crystal, symmetry, system, functional, remark, result, experiment
AlLaO3, Imma, -, DD-PBE0 on r2SCAN+rVV10 geometries, its symmetry isn't settled, theoretical energy gap 5.5 eV, AlLaO3 (amorphous): band gap 5.6 eV
third transition state in the aqueous cleavage of the Si-N bond of Si(NH2)F2-NHSiH3 (a cluster model of silicon nitride) by HF with H3O⁺, -, "3 further explicit waters, etchant at 1 mol/L, its parts already together, associative path; at this point: H transfer", B3LYP-D4/C-PCM, -, distance between the central Si and the leaving N 1.792 Å; modulus of the imaginary frequency ω_i 958 cm⁻¹, -